DFT results

amorphous InGaZnO4 (cooled at 3 K/ps), In atom (bonded to 6 O; 3.36 Å from the defect) at interstitial H (charge -1; as H on metal; nearest metals Zn at 1.6 Å, In at 1.8 Å, In at 3.4 Å, In at 3.4 Å and Zn at 3.4 Å) by HSE06 on r²SCAN geometries (remark: such values missed their lab check, which had only other elements; a learned potential made the glass; usually not the lowest form at this charge; includes a lasting rearrangement of the glass; the sign means little, as η is near 1) => ¹¹⁵In quadrupolar coupling constant C_Q -221 MHz
amorphous In-Ga oxide (In:Ga = 3:1), In atom (bonded to 5 O; 3.63 Å from the defect) at an O vacancy holding two H (charge 0; as two H on metals; the missing O was bonded to 3 In; nearest metals In at 1.9 Å, In at 2.1 Å, In at 2.1 Å, In at 3.7 Å and In at 3.7 Å) by HSE06 on r²SCAN geometries (remark: such values missed their lab check, which had only other elements; a learned potential made the glass) => ¹¹⁵In quadrupolar coupling constant C_Q -296 MHz
amorphous In-Ga-Zn oxide (In:Ga:Zn = 4:1:1), In atom (bonded to 5 O and 1 H; to 5 O without the defect; 2.09 Å from the defect) at interstitial H (charge -1; as H on metal; nearest metals In at 1.9 Å, In at 2.1 Å, In at 2.9 Å, In at 3.0 Å and Zn at 3.4 Å) by r²SCAN (remark: such values missed their lab check, which had only other elements; a learned potential made the glass; usually not the lowest form at this charge; the sign means little, as η is near 1) => ¹¹⁵In quadrupolar coupling constant C_Q -250 MHz, quadrupolar asymmetry 0.97
amorphous mixed oxide of indium, gallium and zinc in the atomic proportions 3:1:2, In atom (bonded to 5 O; 3.25 Å from the defect) at interstitial H (charge -1; as a hydroxyl; nearest metals Ga at 2.4 Å, In at 2.6 Å, Zn at 2.7 Å, In at 2.7 Å and In at 2.9 Å) by LAK on r²SCAN geometries (remark: such values missed their lab check, which had only other elements; a learned potential made the glass; metals trap two of the electrons, and in HSE06 such forms are almost never as stable as charge +1; includes a lasting rearrangement of the glass) => ¹¹⁵In quadrupolar coupling constant C_Q 209 MHz
amorphous mixed oxide of indium, gallium and zinc in the atomic proportions 3:1:1, In atom (bonded to 5 O; 3.63 Å from the defect) at an O vacancy holding two H (charge +2; as one H on metal and a hydroxyl; the missing O was bonded to 2 In and 2 Zn; nearest metals In at 2.0 Å, Zn at 2.2 Å, In at 2.4 Å, Zn at 2.7 Å and Zn at 3.1 Å) by LAK on r²SCAN geometries (remark: such values missed their lab check, which had only other elements; a learned potential made the glass) => ¹¹⁵In quadrupolar coupling constant C_Q -157 MHz
amorphous ternary oxide containing indium and gallium in a mole ratio of 1 to 1, In atom (with a share of the trapped electrons; neighbours O at 2.07, 2.21, 2.31 and 2.58 Å; nearest metal Ga at 2.70 Å; 2.06 Å from the defect) at an O vacancy holding one H (charge -1; as H on metal; the missing O was bonded to 4 In; nearest metals In at 2.1 Å, In at 2.3 Å, In at 2.3 Å, In at 2.6 Å and Ga at 3.1 Å) by HSE06 on r²SCAN geometries (remark: such values missed their lab check, which had only other elements; a learned potential made the glass; it may ionize in a larger cell; metals trap two of the electrons, and in HSE06 such forms are almost never as stable as charge +1) => ¹¹⁵In quadrupolar coupling constant C_Q -383 MHz, quadrupolar asymmetry 0.08
amorphous mixed oxide of indium, gallium and zinc in the atomic proportions 4:2:3, In atom (bonded to 5 O; 3.03 Å from the defect) at interstitial H (charge -1; as a hydroxyl; nearest metals Zn at 2.3 Å, Ga at 2.3 Å, Zn at 2.6 Å, Zn at 2.7 Å and In at 2.7 Å) by LAK on r²SCAN geometries (remark: such values missed their lab check, which had only other elements; a learned potential made the glass; metals trap two of the electrons, and in HSE06 such forms are almost never as stable as charge +1) => ¹¹⁵In quadrupolar coupling constant C_Q 174 MHz